Calculated properties

With optB88-vdW//rev-vdW-DF2, we obtain for ZnF* → Zn* + F* on Rh(111) (remark: this method puts whole depositions too far uphill) a surface reaction energy ΔE, each adsorbate in its own cell of 0.57 eV.
With RPBE//r2SCAN+rVV10, we obtain for the reaction I* + H* → HI(g) (recombinative desorption) at two top atoms that surface each other across a trough (Si-I and Si-H) on otherwise H-covered Si(110) (1.25 nm² cell) (remark: not checked against measurements) an energy change of reaction, final state = separated products of 2.57 eV.
With r2SCAN+rVV10//rev-vdW-DF2, we obtain for the reaction Ru(PF3)* → Ru* + PF3* on Ru(0001) precovered with 5.9 CO per nm² (1.02 nm² cell) (remark: this method puts whole depositions too far uphill) a surface reaction energy ΔE, each adsorbate in its own cell of -0.14 eV.
Calculations on the surface step CCHCHCHCHC* + O* → CCHCHCHCC* + OH* on the (111) face of iridium with r2SCAN+rVV10//rev-vdW-DF2 (remark: not checked against measurements) yield a surface reaction energy ΔE, each adsorbate in its own cell of 0.84 eV.